First-principles data

reaction [Ru(NH3)5(H2O)]²⁺ + NH3 ⇌ [Ru(NH3)6]²⁺ + H2O in aqueous solution by ωB97M-V/SMD//B3LYP-D4 with 12 explicit outer waters (remark: this method missed its lab check; the method's mean absolute error on like measurements is 1.8 log units) → base-10 logarithm of the binding constant K at 25 °C 4.9, standard reaction free energy ΔG° at 25 °C -27.8 kJ/mol
[Ga(C6H4O2)(H2O)4]⁺(aq) + C6H4O2²⁻(aq) ⇌ [Ga(C6H4O2)2(H2O)]⁻(aq) + 3 H2O, ligand, in any protonation state: catecholate by r2SCAN-D4/SMD//B3LYP-D4 with 12 explicit outer waters (remark: the same calculation in ωB97M-V/SMD missed its lab check; the method's mean absolute error on like measurements is 1.9 log units) → base-10 logarithm of the binding constant K at 25 °C 15.0
the aqueous equilibrium [Al(H2O)6]³⁺ + C4H4O4²⁻ ⇌ [Al(C4H4O4)(H2O)5]⁺ + H2O, ligand, in any protonation state: succinate by r2SCAN-D4/SMD//B3LYP-D4 with 12 explicit outer waters (remark: the same calculation in ωB97M-V/SMD missed its lab check; the method's mean absolute error on like measurements is 1.9 log units) → base-10 logarithm of the binding constant K at 25 °C 5.9
aqueous complexation reaction [Ru(H2O)6]³⁺ + CN⁻ = [Ru(CN)(H2O)5]²⁺ + H2O, ligand, in any protonation state: cyanide by ωB97M-V/SMD//B3LYP-D4 with 12 explicit outer waters (remark: this method missed its lab check; the method's mean absolute error on like measurements is 1.8 log units) → base-10 logarithm of the binding constant K at 25 °C 22.0, standard reaction free energy ΔG° at 25 °C -125.3 kJ/mol
aqueous complexation reaction [Ru(H2O)6]³⁺ + C6H4N3⁻ = [Ru(C6H5N3)(OH)(H2O)4]²⁺ + H2O, ligand, in any protonation state: benzotriazole by PBE0-D3(BJ)/SMD//B3LYP-D4 with 12 explicit outer waters (remark: the same calculation in ωB97M-V/SMD missed its lab check; the method's mean absolute error on like measurements is 2.2 log units) → base-10 logarithm of the binding constant K at 25 °C 14.2
reaction [PtCl5(H2O)]⁻ + Cl⁻ ⇌ [PtCl6]²⁻ + H2O in aqueous solution by DLPNO-CCSD(T)/CBS//B3LYP-D4 plus ωB97M-V/SMD solvation with no outer waters (remark: the same calculation in ωB97M-V/SMD missed its lab check; the method's mean absolute error on like measurements is 9.5 log units) → base-10 logarithm of the binding constant K at 25 °C 10.3
ligand substitution [Ni(H2O)6]²⁺ + H2PO4⁻ ⇄ [Ni(H2PO4)(H2O)5]⁺ + H2O in aqueous medium, ligand, in any protonation state: phosphate by ωB97M-V/C-PCM//B3LYP-D4 with no outer waters (remark: the same calculation in ωB97M-V/SMD missed its lab check) → base-10 logarithm of the binding constant K at 25 °C 10.4
[Au(H2O)4]³⁺(aq) + C3H4N2(aq) ⇌ [Au(C3H4N2)(H2O)3]³⁺(aq) + H2O, ligand, in any protonation state: pyrazole by r2SCAN-D4/SMD//B3LYP-D4 with 12 explicit outer waters (remark: the same calculation in ωB97M-V/SMD missed its lab check; the method's mean absolute error on like measurements is 1.9 log units) → base-10 logarithm of the binding constant K at 25 °C 9.3